Computed values

RPBE at r²SCAN's lattice gives vanadium replacing Si complexed with S replacing C in 4H-silicon carbide (4H polytype, charge +3, C3v symmetry) an average S–Si bond length over 3 bonds to the defect S of 2.198 angstrom.